Simulation summary

Q: What does BEEF-vdW give for CaPbSr2Te4 (P2/m)?
A: The bulk modulus B_0 is 33 GPa.

Q: What does DFT-PBEsol give for HfCu6Ga (P4/mmm)?
A: The bulk modulus B_0 is 146 GPa.

Q: What does PET-OMAD-S (machine-learned potential) give for LiScTe2 (P-3m1)?
A: The bulk modulus B_0 is 33 GPa.

Task: estimate the DFT-PBEsol result for Sc3Ir2Cu (P4/mmm).
Answer: bulk modulus B_0 144 GPa

Q: What does DFT-PBEsol give for NbNi6Si (P-6m2)?
A: The bulk modulus B_0 is 234 GPa.

Q: What does SevenNet-l3i5 (machine-learned potential) give for Bi2Ga7P2Sb3 (R3m)?
A: The bulk modulus B_0 is 43 GPa.

Q: What does DFT-PBEsol give for AlGeSc (I4/mmm)?
A: The bulk modulus B_0 is 95 GPa.

Q: What does DFT-r2SCAN give for rhombohedral beta-CCuNS?
A: The bulk modulus B_0 is 53 GPa.

Task: estimate the DFT-PBEsol result for Mn2Fe2PdPt (P2/m) (remark: not the ground state).
Answer: bulk modulus B_0 163 GPa

Task: estimate the PET-MAD-S 1.6 (machine-learned potential) result for ClLiORb2 (P4/mmm).
Answer: bulk modulus B_0 29 GPa

Q: What does PET-MAD-S 1.6 (machine-learned potential) give for GeMg2N4Sn (I-4)?
A: The bulk modulus B_0 is 139 GPa.

Task: estimate the DFT-PBEsol result for Al3CuIrNi (P4mm).
Answer: bulk modulus B_0 179 GPa

Q: What does DFT-PBEsol give for CHf3N3Zr (Pmmm)?
A: The bulk modulus B_0 is 272 GPa.

Q: What does DFT-PBEsol give for CdTe6Zn5 (P31m)?
A: The bulk modulus B_0 is 48 GPa.

Q: What does PET-OMat-S (machine-learned potential) give for Al3As4In5Sb4 (R3m)?
A: The bulk modulus B_0 is 46 GPa.

Q: What does SOGGA give for Hg5SSeTe3 (R3m)?
A: The bulk modulus B_0 is 47 GPa.

Q: What does DFT-PBEsol give for MoSi8TaW2 (Cmmm)?
A: The bulk modulus B_0 is 218 GPa.

Q: What does DFT-PBEsol give for SSbV2 (R3m)?
A: The bulk modulus B_0 is 135 GPa.

Task: estimate the MACE-MPA-0 (machine-learned potential) result for CdS3Se2Zn4 (R3m).
Answer: bulk modulus B_0 59 GPa

Task: estimate the PET-MAD-S 1.6 (machine-learned potential) result for MgScTi (P3m1).
Answer: bulk modulus B_0 54 GPa

Task: estimate the HSEsol result for HfVW2 (F-43m).
Answer: bulk modulus B_0 233 GPa

Q: What does DFT-PBEsol give for I7PbSnY (Cm)?
A: The bulk modulus B_0 is 12 GPa.

Q: What does PET-OMat-S (machine-learned potential) give for PtCuGa4 (P4/mmm)?
A: The bulk modulus B_0 is 84 GPa.

Task: estimate the DFT-PBEsol result for Co2Ti3Zn (P4/mmm).
Answer: bulk modulus B_0 166 GPa